Simulation summary

| formula | case | theory | remark | result |
|---|---|---|---|---|
| β-Si₃N₄(0001) with 6.0 × 10¹⁴ F/cm² and 6.0 × 10¹⁴ NH/cm² | etch step (*N)SiF3 + HF(g) + H2O(g) → *NH + H2O(g) + SiF4(g) (HF breaking the last Si-N back bond, with H2O as the proton's relay; once the site has reacted with 2 HF), 1.50 nm² cell | HSE06-D3(BJ)//r²SCAN+rVV10 | not checked against measurements | co-adsorption energy of both molecules before reaction (negative if bound) -0.96 eV; reaction energy (from the separated reactants to the separated products) -0.72 eV; reaction energy (from the separated reactants to the adsorbed products, before desorption) -1.45 eV; desorption energy of both gaseous products 0.73 eV |
| α-cristobalite SiO₂ cut along the (101) plane and hydroxylated to 4.9 Q³ Si–OH groups per nm² | etch step (*O)SiF3 + H2O(g) + H2O(g) → *OH + H2O(g) + SiF3(OH)(g) (H2O breaking the last Si-O back bond, with a second H2O as the proton's relay; once the site has reacted with 2 HF), 1.63 nm² cell | r²SCAN+rVV10 | not checked against measurements | co-adsorption energy of both molecules before reaction (negative if bound) -1.57 eV; reaction energy (from the separated reactants to the separated products) 0.17 eV; reaction energy (from the separated reactants to the adsorbed products, before desorption) -1.07 eV; desorption energy of both gaseous products 1.24 eV |
| Si0.5Ge0.5(100)-(2×1), with one H on each dimer atom | etch step (*Ge)(*Si)Ge(OH)2 + H2O(g) + H2O(g) → (*Ge)Ge(OH)3 + *SiH + H2O(g) (H2O breaking the Ge-Si back bond, with a second H2O as the proton's relay; once the site has reacted with 1 H2O), at the Ge that starts bonded to O at 1.79, O at 1.80, Si at 2.40 and Ge at 2.44 Å, whose 2.40 Å bond breaks, 1.22 nm² cell | r²SCAN+rVV10 | not checked against measurements; one random arrangement of the alloy | co-adsorption energy of both molecules before reaction (negative if bound) -1.07 eV; reaction energy (from the separated reactants to the separated products) -0.02 eV; reaction energy (from the separated reactants to the adsorbed products, before desorption) -0.32 eV; desorption energy of the gaseous product 0.30 eV |
| (110)-oriented germanium in which every top surface atom carries one H atom | etch step (*Ge)(*GeH)GeF2 + HF(g) + HF(g) → (*GeH)GeF3 + *GeH + HF(g) (HF breaking the Ge-Ge back bond, with a second HF as the proton's relay; once the site has reacted with 1 HF), 1.36 nm² cell | rev-vdW-DF2//r²SCAN+rVV10 | not checked against measurements | co-adsorption energy of both molecules before reaction (negative if bound) -0.87 eV; reaction energy (from the separated reactants to the separated products) -0.48 eV; reaction energy (from the separated reactants to the adsorbed products, before desorption) -0.83 eV; desorption energy of the gaseous product 0.35 eV |